crystal & system & method & remark & In 3d core-level shift (CLS) from the mean In binding energy in the pristine film [eV] \\
\hline
InGaZnO$_{4}$ in the amorphous phase & In atom (with a share of the trapped electrons; neighbours O at 2.13, 2.15, 2.21, 2.40 and 2.43 Å; nearest metal In at 2.84 Å; 3.62 Å from the defect) at interstitial H (charge -1; as a hydroxyl; nearest metals Zn at 2.4 Å, Zn at 2.5 Å, In at 2.6 Å, Zn at 3.0 Å and Ga at 3.4 Å) & r2SCAN ΔSCF & not checked against measurements; a learned potential made the glass; metals trap two of the electrons, and in HSE06 such forms are almost never as stable as charge +1; without the cell's charged background, about 0.2 eV higher per unit of positive charge & -0.33 \\
In$_{2}$O$_{3}$ in the amorphous phase & In atom (neighbours O at 2.13, 2.15, 2.16 and 2.17 Å; H at 1.89 Å; nearest metal In at 3.25 Å; 1.89 Å from the defect) at an O vacancy holding two H (charge 0; as two H on metals; the missing O was bonded to 4 In; nearest metals In at 2.1 Å, In at 2.4 Å, In at 2.7 Å, In at 2.8 Å and In at 3.5 Å) & r2SCAN ΔSCF & not checked against measurements; a learned potential made the glass; includes a lasting rearrangement of the glass & 0.55 \\